Calculated properties

Task: estimate the TPSS result for AlAgO2 in #122.
Answer: calculated E_g (direct) 0.897 eV

Q: What does LDA give for Na2Rb2SeTe in #99?
A: The single-crystal elastic constant C33 is 34.54 GPa, the single-crystal elastic constant C44 is 7.28 GPa, the Poisson's ratio ν_H in the Hill approximation is 0.304, the speed of sound (longitudinal, polycrystalline) is 3.121 km/s, the polycrystalline transverse sound velocity is 1.657 km/s and the elastic Debye temperature θ_D is 174.5 K.

Q: What does PBEsol give for LaSrPSe in #160 ((0001) plane strained biaxially by -0.8%)?
A: The strain energy per atom is 1.189 meV per atom and the ⟨σ_∥⟩ (tension positive) is -0.845 GPa.

Q: What does PBEsol give for PbLiSb in #216?
A: The cell volume per atom is 30.6 A^3/atom.